Calculated properties

Al2PN, isolated sheet by LDA (remark: doubtful: it includes the strain energy of another functional's geometry) → E_mix (reference: AlN and AlP sheets of the same type) 179.4 meV/atom
Al4PN3, isolated sheet by PBEsol (remark: doubtful: the cell and its end members may not have kept one structure) → E_mix (reference: AlN and AlP sheets of the same type) 173.8 meV/atom